MACE-MPA-0 (machine-learned potential) gives In2CS [I-42d, #122] a V/N of 21 A^3/atom.